- Cu<sub>2</sub>O(100) surface with 5.6 bridging OH per nm² (a model of copper's native oxide), on which O-H* + MoOCl<sub>4</sub> has given O-MoOCl<sub>3</sub>* + HCl, carrying that product, H2 adsorbed, lateral cell area: 1.43 nm²: optB88-vdW//r2SCAN+rVV10 (remark: not checked against measurements; the precursor's own reaction is doubtful) E<sub>ads</sub> of the molecule (negative = bound) -0.12 eV
- bare NiSi(010), in the setting Pnma, whose b is the shortest axis, bis(ethylcyclopentadienyl)ruthenium adsorbed on a full inhibitor layer of butanethiol (bound by BuSH → C4H9S* + H*; 4.4 per nm²), 1.13 nm² cell: rev-vdW-DF2//r2SCAN+rVV10 (remark: not checked against measurements; the slab has a lower form) E<sub>ads</sub> of the molecule (negative = bound) -0.70 eV
- amorphous Al<sub>2</sub>O<sub>3</sub> surface with an OH density of 7.2 nm⁻², H2 adsorbed on a full inhibitor layer of trimethoxy(phenyl)silane (bound by SiPh(OMe)3 + H* → SiC8H11O2* + CH4O; 1.8 per nm²), lateral cell area: 1.11 nm²: ωB97M-V//r2SCAN+rVV10 (remark: r2SCAN+rVV10 missed its lab check on layers' densities and losses; one patch of a glass that a learned potential made; the slab has a lower form) E<sub>ads</sub> of the molecule (negative = bound) -0.12 eV
- amorphous HfO<sub>2</sub> surface with an OH density of 6.7 nm⁻², H2O adsorbed on a full inhibitor layer of methanethiol (bound by MeSH + OH* → CH3S* + H2O; 3.3 per nm²), lateral cell area: 1.19 nm²: optB88-vdW//r2SCAN+rVV10 (remark: r2SCAN+rVV10 missed its lab check on layers' densities and losses; one patch of a glass that a learned potential made) E<sub>ads</sub> of the molecule (negative = bound) -0.47 eV
- native oxide of Co metal (wurtzite CoO(0001) model, 5.7 bridging OH groups per nm²), H2O adsorbed on a full inhibitor layer of 3-hexyne (bound by hexyne + H* → C6H11*; 2.8 per nm²), lateral cell area: 1.40 nm²: optB88-vdW//r2SCAN+rVV10 (remark: r2SCAN+rVV10 missed its lab check on layers' densities and losses; includes a rearrangement of the surface; this method nearly closes the oxide's gap) E<sub>ads</sub> of the molecule (negative = bound) -0.79 eV
- bare Ru(0001), tris(acetylacetonato)iridium adsorbed on a full inhibitor layer of (dimethylamino)trimethylsilane (bound by SiMe3(NMe2) → SiC5H14N* + ½ H2; 1.9 per nm²), less one molecule per cell,, 1.57 nm² cell: optB88-vdW//r2SCAN+rVV10 (remark: not checked against measurements) E<sub>ads</sub> of the molecule (negative = bound) -1.04 eV
- Si(100)-(2×1), with one H on each dimer atom, carrying the product of Mo(PhEt)2 → Mo(PhEt)* + PhEt (with further changes of bonds), H2 adsorbed, lateral cell area: 1.18 nm²: HSE06-D3(BJ)//r2SCAN+rVV10 (remark: not checked against measurements; the precursor's own reaction is doubtful) E<sub>ads</sub> of the molecule (negative = bound) -0.10 eV
- hydroxylated hexagonal La<sub>2</sub>O<sub>3</sub>(0001) slab with a surface OH concentration of 10.0 nm⁻², MoO2Cl2 adsorbed, lateral cell area: 1.20 nm²: HSE06-D3(BJ)//r2SCAN+rVV10 (remark: not checked against measurements; includes a surface proton's move; the slab has a lower form; the surface has many forms, and lower ones may exist) E<sub>ads</sub> of the molecule (negative = bound) -3.30 eV
- clean (111) surface of copper, pentakis(dimethylamido)tantalum adsorbed on a full inhibitor layer of aniline (bound by aniline → C6H6N* + ½ H2; 5.4 per nm²), lateral cell area: 1.48 nm²: r2SCAN+rVV10 (remark: not checked against measurements) E<sub>ads</sub> of the molecule (negative = bound) -0.63 eV
- amorphous SiO<sub>2</sub> surface with an OH density of 4.1 nm⁻², tricarbonyl(trimethylenemethane)ruthenium adsorbed on a full inhibitor layer of phenylphosphonic acid (bound by PhPO3H2 + OH* → PC6H6O3* + H2O; 3.4 per nm²), lateral cell area: 1.45 nm²: HSE06-D3(BJ)//r2SCAN+rVV10 (remark: not checked against measurements; one patch of a glass that a learned potential made; the slab has a lower form) E<sub>ads</sub> of the molecule (negative = bound) -0.60 eV
- amorphous Si2N2O with 1.7 NH2, 3.4 OH and 3.4 NH per nm², bis(ethylcyclopentadienyl)ruthenium adsorbed on a full inhibitor layer of (dimethylamino)trimethylsilane (bound by SiMe3(NMe2) + H* → SiC3H9* + C2H7N; 2.5 per nm²), 1.18 nm² cell: r2SCAN+rVV10 (remark: not checked against measurements; one patch of a glass that a learned potential made; the slab has a lower form) E<sub>ads</sub> of the molecule (negative = bound) -0.68 eV
- clean (100) surface of TiN, MoCl5 adsorbed on a full inhibitor layer of acetone (bound by acetone → C3H5O* + ½ H2; 3.4 per nm²), less one molecule per cell,, lateral cell area: 1.78 nm²: rev-vdW-DF2//r2SCAN+rVV10 (remark: not checked against measurements) E<sub>ads</sub> of the molecule (negative = bound) -3.45 eV
- bare W(110), WCl5 adsorbed on a full inhibitor layer of aniline (bound by aniline → C6H6N* + ½ H2; 2.7 per nm²), less one molecule per cell,, 1.48 nm² cell: optB88-vdW//r2SCAN+rVV10 (remark: not checked against measurements) E<sub>ads</sub> of the molecule (negative = bound) -4.54 eV
- bare Ir(111), Mo(CO)6 adsorbed, 1.02 nm² cell: r2SCAN+rVV10 E<sub>ads</sub> of the molecule (negative = bound) -0.58 eV
- W native oxide, modeled as a-WO<sub>3</sub> with 4.1 OH/nm², HfCl4 adsorbed on a full inhibitor layer of trimethoxy(propyl)silane (bound by Si(nPr)(OMe)3 + H* → SiC5H13O2* + CH4O; 2.0 per nm²), less one molecule per cell,, lateral cell area: 1.46 nm²: optB88-vdW//r2SCAN+rVV10 (remark: not checked against measurements; one patch of a glass that a learned potential made) E<sub>ads</sub> of the molecule (negative = bound) -1.59 eV
- β-Si<sub>3</sub>N<sub>4</sub>(0001) surface with 6.0 Cl atoms and 6.0 NH groups per nm², bis(ethylcyclopentadienyl)ruthenium adsorbed, lateral cell area: 1.50 nm²: HSE06-D3(BJ)//r2SCAN+rVV10 (remark: not checked against measurements) E<sub>ads</sub> of the molecule (negative = bound) -0.68 eV
- clean tetragonal W<sub>2</sub>N(001) with a β-Mo<sub>2</sub>N-type structure, bis(ethylcyclopentadienyl)ruthenium adsorbed on a full inhibitor layer of (dimethylamino)trimethylsilane (bound by SiMe3(NMe2) → SiC5H14N* + ½ H2; 2.0 per nm²), less one molecule per cell,, lateral cell area: 1.46 nm²: optB88-vdW//r2SCAN+rVV10 (remark: not checked against measurements; its electronic state is in doubt; the slab has a lower form) E<sub>ads</sub> of the molecule (negative = bound) -0.89 eV
- AlN(0001), with NH2 on three in four of the top Al atoms and NH3 on the rest, carrying the product of N-H* + MoCp2H2 → N-MoH2(C5H5)* + CpH, H2 adsorbed, lateral cell area: 1.00 nm²: rev-vdW-DF2//r2SCAN+rVV10 (remark: not checked against measurements; the polar slab has an unscreened field; the precursor's own reaction is doubtful) E<sub>ads</sub> of the molecule (negative = bound) -0.08 eV
- clean (110) surface of molybdenum, triisobutylaluminium adsorbed on a full inhibitor layer of (dimethylamino)trimethylsilane (bound by SiMe3(NMe2) → SiC5H14N* + ½ H2; 2.0 per nm²), less one molecule per cell,, lateral cell area: 1.54 nm²: optB88-vdW//r2SCAN+rVV10 (remark: not checked against measurements) E<sub>ads</sub> of the molecule (negative = bound) -2.12 eV
- disordered RuO<sub>2</sub> layer on Ru(0001), with 3.8 OH per nm² (a model of ruthenium's native oxide), tetrakis(dimethylamido)hafnium adsorbed on a full inhibitor layer of bis(dimethylamino)dimethylsilane (bound by SiMe2(NMe2)2 + H* → SiC4H12N* + C2H7N; 1.9 per nm²), lateral cell area: 1.57 nm²: optB88-vdW//r2SCAN+rVV10 (remark: not checked against measurements; a surface atom is drawn up, over an unknown barrier; includes a rearrangement of the surface; its electronic state is in doubt; one patch of a glass that a learned potential made) E<sub>ads</sub> of the molecule (negative = bound) -1.13 eV
- a-TiO<sub>2</sub> at 4.1 OH nm⁻² with surface-bound O-Ru(EtCp)* from the Ru(EtCp)(pyrrolyl) + O-H* ligand-exchange step with pyrrole elimination, H2 adsorbed, lateral cell area: 1.46 nm²: HSE06-D3(BJ)//r2SCAN+rVV10 (remark: not checked against measurements; one patch of a glass that a learned potential made) E<sub>ads</sub> of the molecule (negative = bound) -0.29 eV
- native Mo oxide modelled as amorphous MoO<sub>3</sub> at an OH density of 4.1 nm⁻², after the reaction O-H* + MoF<sub>6</sub> → O-MoF<sub>5</sub>* + HF, H2 adsorbed, lateral cell area: 1.46 nm²: HSE06-D3(BJ)//r2SCAN+rVV10 (remark: not checked against measurements; one patch of a glass that a learned potential made; the precursor's own reaction is doubtful) E<sub>ads</sub> of the molecule (negative = bound) -0.08 eV
- O-MoOF<sub>3</sub>*-bearing hydroxylated monoclinic ZrO<sub>2</sub>(-111) (4.5 bridging OH per nm²), from O-H* + MoOF<sub>4</sub> → O-MoOF<sub>3</sub>* + HF, H2 adsorbed, lateral cell area: 1.33 nm²: HSE06-D3(BJ)//r2SCAN+rVV10 (remark: not checked against measurements; includes a rearrangement of the surface) E<sub>ads</sub> of the molecule (negative = bound) -0.17 eV
- clean (0001) surface of cobalt, Mo(CO)6 adsorbed, lateral cell area: 0.84 nm²: r2SCAN+rVV10 (remark: a lower, reacted state exists) E<sub>ads</sub> of the molecule (negative = bound) -2.48 eV